{"compound": "InAl3N4", "space_group": "Amm2", "system": "-1.5% biaxial strain in the (001) plane", "method": "PET-OMAD-S (machine-learned potential)", "E_strained − E_unstrained [meV per atom]": 3.850, "average in-plane stress (tensile positive) [GPa]": -3.561}